Ni5Sb (Cmmm) was studied in r2SCAN, where its TCW equals 142 K.

Within r2SCAN+U, Nb2FeO6 (P4_2/mnm, #136) is found to have a TCW of -6.1 K.